DFT (r2SCAN) gives Pt5Ga3 (Pbam) a ΔH_f of -0.59 eV atom⁻¹. hybrid DFT (HSE06) gives the (110) surface of ScHfIrPd (F-43m) (4.6 Å film) (remark: doubtful: it includes the strain energy of another functional's geometry) a surface formation energy of 1.47 J m-2. evGW0@r²SCAN gives monoclinic WMoS3Te (No. 6) a calculated lowest direct bandgap of 1.757 eV. DFT (PBEsol) predicts that rhombohedral Mg2FeCo3 (No. 166) has a length of lattice vector a of 4.807 Å and a lattice constant c of 11.56 Å.